First-principles data

amorphous HfO₂-ZrO₂-Al₂O₃-Nb₂O₅ (molar ratio 42.7:35.4:12.2:9.8); r²SCAN with HSE06's shift (remark: a learned potential made the glass); calculated Eg (Tauc) 4.44 eV; refractive index (633 nm) 2.086
amorphous Se₆₈As₂₅Ge₇; r²SCAN with HSE06's shift (remark: a learned potential made the glass; this method failed a lab check: Tauc gap, between like materials); calculated Eg (Tauc) 1.60 eV